CdMgSeTe [Pmn21, #31] by r²SCAN => average electron effective mass 0.16 mₑ